Calculated properties

The (011) surface of Bi2MoO6 (space group Pca21) was studied in r2SCAN+rVV10, where its surface energy σ equals 0.84 J m⁻². LuAP (space group Pnma) was studied in r2SCAN+rVV10, where its incompressibility equals 226 GPa. VWNi6 (space group P4/mmm) was studied in r²SCAN, where its V/N equals 11.2 Å^3/atom. Within rev-vdW-DF2, BaIn (space group Cmcm) is found to have a formation energy from the elements of -0.44 eV atom⁻¹. Within r²SCAN, BaAgIn4 (space group Cmcm) is found to have a formation energy from the elements of -0.37 eV atom⁻¹. TiTeS (space group P3m1) was studied in r2SCAN+rVV10, where its energy width of the hyperbolic regime equals 0.00 eV, its CIELAB chroma equals 9, its L* value equals 70, its redness (a*) equals -7, its b* value equals 5 and its lowest principal plasma energy equals 0.56 eV. MgMn2(PO4)2 (space group P-1) was studied in r2SCAN+U, at 300 K with vibrations, where its atomic volume at 300 K with phonon contributions (r2SCAN+U) equals 12.21 Å^3/atom. Within r2SCAN+rVV10, Ag3CuIn4Te8 (space group P-4) is found to have a V/N of 32.5 Å^3/atom. Within r²SCAN, a (110)-oriented Ca2AlO4 surface (space group I4/mmm) is found to have a surface energy σ of 0.95 J m⁻². Within r2SCAN+rVV10, Gd3AlO6 (space group Cmc2_1) is found to have a maximum longitudinal piezoelectric strain coefficient of 2.32 pC/N, a maximum longitudinal piezoelectric stress coefficient of 0.23 C/m², a largest transverse piezoelectric stress coefficient e31,f of a film clamped in plane of 0.37 C/m², a hydrostatic piezoelectric coefficient dh of 0.7 pC/N, a minimum principal strain per unit electric field along the polar axis of -1.0 pC/N and a largest shear piezoelectric strain constant of 5.7 pC/N. Within r²SCAN, Ta2B (space group I4/m) (no spin) is found to have a mass density of 15.20 g/cm³, an atomisation energy per atom of 7.96 eV atom⁻¹ and a density of states at the Fermi energy of 0.449 per eV per atom. In experiments on Ta2B (I4/mcm), the density is 15.24 g/cm³ (X-ray density). Ba3Lu2MoO9 (space group P-3m1) was studied in r²SCAN, where its net spin moment equals 0.00 Bohr magnetons per atom.